InPd (Pm-3m)
functional: DFT (LDA)
DOS within ~0.2 eV of EF: 0.335 states/eV per atom
average Fermi velocity: 10.26 10⁵ m/s
relative total energy (P213 phase taken as zero): 14.43 meV atom⁻¹

GaCoS (Pmn2_1), fixed IrGaS cell
functional: DFT (r2SCAN)
DOS within ~0.2 eV of EF: 0.484 states/eV per atom

Mo7Al (P4/mmm)
functional: AM05
DOS within ~0.2 eV of EF: 0.736 states/eV per atom

In4NAs3 (Amm2), biaxial ε∥ = -1.5%, (001) plane
functional: DFT-PBEsol
DOS within ~0.2 eV of EF: 0.160 states/eV per atom
ΔE vs. the undeformed cell: 2.272 meV atom⁻¹
average in-plane stress (σxx + σyy)/2 (tensile > 0): -1.008 GPa

MgPt5 (P4/mmm), fixed Pt5Ag cell
functional: DFT (r2SCAN)
DOS within ~0.2 eV of EF: 1.158 states/eV per atom

InWTaC (P-6m2)
functional: MS0
DOS within ~0.2 eV of EF: 0.428 states/eV per atom

PdCoGe4 (R-3m), biaxial ε∥ = -1%, (0001) plane
functional: MGGAC
DOS within ~0.2 eV of EF: 0.302 states/eV per atom

PdBaSiGe2 (I4mm), biaxial ε∥ = +1%, (100) plane
functional: hybrid DFT (HSE06)
DOS within ~0.2 eV of EF: 0.324 states/eV per atom
ΔE vs. the undeformed cell: 1.487 meV atom⁻¹
average in-plane stress (σxx + σyy)/2 (tensile > 0): 1.190 GPa

MoV6 (R-3), biaxial ε∥ = -3%, (0001) plane
functional: r2SCAN+rVV10
DOS within ~0.2 eV of EF: 1.298 states/eV per atom
average in-plane stress (σxx + σyy)/2 (tensile > 0): -3.808 GPa

NiHfSi (P4/nmm)
functional: N12
DOS within ~0.2 eV of EF: 0.475 states/eV per atom
GH: 102.2 GPa
Young's modulus (Voigt–Reuss–Hill average): 259.4 GPa
second-order elastic constant C11: 295.3 GPa
second-order elastic constant C12: 125.3 GPa
second-order elastic constant C13: 130.0 GPa

ScPdAuSn (F-43m)
functional: MS-PBEl
DOS within ~0.2 eV of EF: 0.394 states/eV per atom
average Fermi velocity: 6.797 10⁵ m/s

Ag2Pt (Cmcm)
functional: hybrid DFT (HSE06)
DOS within ~0.2 eV of EF: 0.204 states/eV per atom

CuPt2Co (Pmmm)
functional: OFR2
DOS within ~0.2 eV of EF: 0.701 states/eV per atom
average Fermi velocity: 4.308 10⁵ m/s
near-EF spin polarization: -43.38 %
highest spin moment of any atom: 2.022 Bohr magnetons

Nb3Ta4 (P6/mmm)
functional: DFT (LDA)
DOS within ~0.2 eV of EF: 0.999 states/eV per atom

hexagonal divanadium nitride
functional: DFT (LDA)
DOS within ~0.2 eV of EF: 0.557 states/eV per atom

Al4YSr (F-43m)
functional: hybrid DFT (HSE06)
DOS within ~0.2 eV of EF: 0.466 states/eV per atom